Crystal  System  Theory  Remark  Result
an interstitial O2 molecule in amorphous In-Ga oxide (In:Ga = 2:1)  at a site beside a void where it rests at charge 0 as a triplet O2 molecule, with O bonded to no metal, and O bonded to no metal  HSE  a learned potential made the glass; not checked against measurements, and a related check on crystals missed; one site in one model; includes a lasting rearrangement of the glass  effective U parameter (correlation energy) -0.20 eV
F_O in amorphous In-Ga-Zn-O (In:Ga:Zn = 3:2:1)  on a fourfold O site with Ga (1.88, 1.89 Å) and In (2.25, 2.29 Å) neighbors in the pristine host, Fermi energy at the conduction band edge, with respect to ½F$_{2}$ and ½O$_{2}$  r²SCAN  a learned potential made the glass; not checked against measurements; one site in one model  ΔE$_{f}$ (charge +1) -0.68 eV